Calculated properties

the gas-phase reaction Hf(MeCp)2(CH3)2 + B(OH)(OSiH3)2 → Hf(OB(OSiH3)2)(MeCp)2(CH3) + CH4, second reactant: a molecular model of boron's hydroxyl; surface modeled: silica / ωB97M-V//ωB97X-D3(BJ) / Eckart tunnelling factor κ at 100 °C for the highest TS 1.2 / Eckart tunnelling factor κ at 200 °C for the highest TS 1.1 / Eckart tunnelling factor κ at 300 °C for the highest TS 1.1 / Eckart tunnelling factor κ at 400 °C for the highest TS 1.1
free pair of neutral barium and thallium atoms, spin treatment: unrestricted, state: lowest found / scalar-relativistic Hartree-Fock (remark: unlike r2SCAN's) / N_α − N_β at R = 0.7 Å 7 / N_α − N_β at R = 0.8 Å 5 / N_α − N_β at R = 1 Å 3 / N_α − N_β at R = 1.8 Å 3 / N_α − N_β at R = 2 Å 3